When one N atom replacing one O atom in amorphous In-Zn oxide (In:Zn atomic ratio 5:1) (E<sub>F</sub> = E<sub>C</sub>, with ½N<sub>2</sub> and ½O<sub>2</sub> as reference states) is calculated with hybrid DFT (HSE06) (remark: a learned potential made the glass; not checked against measurements, and a related check on crystals missed), the σ of the defect formation energy E^f over all sampled sites for q = -1 is 0.29 eV.
When H_i in a-In-Mg-O (In:Mg = 5:1) (E<sub>F</sub> = E<sub>CBM</sub>, μ = ½E(H<sub>2</sub>)) is calculated with DFT (r2SCAN) (remark: a learned potential made the glass; not checked against measurements), the σ of the defect formation energy E^f over all sampled sites for q = +1 is 0.20 eV and the standard deviation of the formation energy over sites in charge state -1 (only hydride configurations counted for charge -1) is 0.33 eV.
We ran HSE06 (relaxed in HSE06) on an O vacancy holding one H in amorphous In-Nb oxide (In:Nb = 5:1) (Fermi level at the conduction band minimum, against ½O2 and ½H2) (remark: a learned potential made the glass; not checked against measurements; single trapped electrons weren't searched, and may be lower in hybrids; some of its traps are shallow in r2SCAN, and may ionise in a larger cell) and found that its σ of the defect formation energy E^f over all sampled sites for q = -1 is 0.39 eV.
We ran DFT (r2SCAN) on V_O in amorphous In-W-O (In:W = 5:1 at. ratio) (E<sub>F</sub> = E<sub>CBM</sub>, μ = ½E(O<sub>2</sub>)) (remark: a learned potential made the glass; not checked against measurements; single trapped electrons weren't searched, and may be lower in hybrids; at some sites another trap is over 1 eV lower) and found that its σ of the defect formation energy E^f over all sampled sites for q = 0 is 0.80 eV.
We ran DD-PBE0 on hydrogen interstitial (H_i) in a-In-Mg-Zn-O with In:Mg:Zn = 3:1:2 (E<sub>F</sub> = E<sub>CBM</sub>, μ = ½E(H<sub>2</sub>)) (remark: a learned potential made the glass; not checked against measurements) and found that its σ of the defect formation energy E^f over all sampled sites for q = +1 is 0.25 eV and its standard deviation of the formation energy over sites in charge state -1 (only hydride configurations counted for charge -1) is 0.32 eV.
When V_O in amorphous In-W-O (In:W = 14:1 at. ratio) (E<sub>F</sub> = E<sub>CBM</sub>, μ = ½E(O<sub>2</sub>)) is calculated with DD-PBE0 (remark: a learned potential made the glass; not checked against measurements; single trapped electrons weren't searched, and may be lower in hybrids), the σ of the defect formation energy E^f over all sampled sites for q = +2 is 0.47 eV.
We ran DD-PBE0 on oxygen vacancy in amorphous indium–hafnium–zinc oxide (In:Hf:Zn atomic ratio 3:1:2) (E<sub>F</sub> = E<sub>CBM</sub>, μ = ½E(O<sub>2</sub>)) (remark: a learned potential made the glass; not checked against measurements; some of its traps are shallow in r2SCAN, and may ionise in a larger cell; at some sites another trap is over 1 eV lower) and found that its σ of the defect formation energy E^f over all sampled sites for q = 0 is 0.73 eV.
We ran DD-PBE0 on chlorine interstitial (Cl_i) in a-In-Ga-Zn-O with In:Ga:Zn = 1:4:1 (E<sub>F</sub> = E<sub>CBM</sub>, μ = ½E(Cl<sub>2</sub>)) (remark: a learned potential made the glass; not checked against measurements) and found that its σ of the defect formation energy E^f over all sampled sites for q = -1 is 0.56 eV.
When an O vacancy holding one H in amorphous In-Al-Zn oxide (In:Al:Zn = 3:1:2) (Fermi level at the conduction band minimum, against ½O2 and ½H2) is calculated with DFT (r2SCAN) (remark: a learned potential made the glass; not checked against measurements; some of its traps are shallow in r2SCAN, and may ionise in a larger cell; at some sites another trap is over 1 eV lower), the σ of the defect formation energy E^f over all sampled sites for q = -1 is 0.63 eV.
We ran HISS on H_i in a-Sn-Zn-O (Sn:Zn = 1:1) (E<sub>F</sub> = E<sub>CBM</sub>, μ = ½E(H<sub>2</sub>)) (remark: a learned potential made the glass; not checked against measurements) and found that its σ of the defect formation energy E^f over all sampled sites for q = +1 is 0.24 eV and its standard deviation of the formation energy over sites in charge state -1 (only hydride configurations counted for charge -1) is 0.30 eV.
When V_O in amorphous In-Si-O (In:Si = 5:1 at. ratio) (E<sub>F</sub> = E<sub>CBM</sub>, μ = ½E(O<sub>2</sub>)) is calculated with hybrid DFT (HSE06) (remark: a learned potential made the glass; not checked against measurements; some of its traps are shallow in r2SCAN, and may ionise in a larger cell), the σ of the defect formation energy E^f over all sampled sites for q = 0 is 0.68 eV.
When an O vacancy holding one H in amorphous In2O3 (in cells of 150 atoms) (Fermi level at the conduction band minimum, against ½O2 and ½H2) is calculated with hybrid DFT (HSE06) (remark: a learned potential made the glass; not checked against measurements; some of its traps are shallow in r2SCAN, and may ionise in a larger cell), the σ of the defect formation energy E^f over all sampled sites for q = -1 is 0.90 eV.
We ran DFT (r2SCAN) on Cl_i in a-In-Ga-O (In:Ga = 1:2) (E<sub>F</sub> = E<sub>CBM</sub>, μ = ½E(Cl<sub>2</sub>)) (remark: a learned potential made the glass; not checked against measurements) and found that its σ of the defect formation energy E^f over all sampled sites for q = -1 is 0.16 eV.
When an H-occupied O vacancy in amorphous In-Al oxide with In:Al = 2:1 (E<sub>F</sub> = E<sub>C</sub>, with ½O<sub>2</sub> and ½H<sub>2</sub> as reference states) is calculated with HSE06 (relaxed in HSE06) (remark: a learned potential made the glass; not checked against measurements), the σ of the defect formation energy E^f over all sampled sites for q = +1 is 0.17 eV.